Calculated properties

| formula | case | functional | remark | result |
|---|---|---|---|---|
| N dopant on the O site at the 180° (010) domain wall in orthorhombic Pca2_1 HfO2 | Pbca-like boundary, tetragonal distortion in antiphase, polar layers in registry, net defect charge -1 e, at reduced coordinates (0.25, 0.25, 0.25) of the nonpolar parent phase, 4-fold O site, one defect every 53 Å² of boundary | r2SCAN+rVV10 | not checked against measurements; uncorrected for its images' field, which can attract the wall | binding energy to the wall (positive if they attract) 0.009 eV; size of its energy difference between the two domains 0.000 eV |
| freestanding Hf0.5Zr0.5O2 membrane with (111) faces and 5 cation layers, derived from the polar oIII polymorph (Pca2_1) | polar axis: c, ordering: alternate Hf and Zr planes, cell area: 45 Å², adsorbed per face: 1 H2O/cell, positive-to-negative face transfer: 1 H⁺/cell | r2SCAN+rVV10 | not checked against measurements | surface energy (mean of both faces, relative to the crystal and free H2O at 0 K) 1.0 J/m2; energy relative to the bulk monoclinic (P21/c) phase and free H2O at 0 K 311.4 meV per cation; energy of the crystal that it was cut from relative to the bulk monoclinic (P21/c) phase 38.7 meV per cation; energy change from the bare film (per cell, taking up H2O, negative if favorable) -3.965 eV |